DFT results

* Sc8NiIn23 (P4/mmm): r2SCAN density 7.21 g/cm³, energy above competing phases 16 meV/atom, cohesive energy 3.27 eV/atom, states at Fermi level 0.35 per eV per atom
* SnTiO4 (No. 65): r2SCAN formation energy -2.6 eV/atom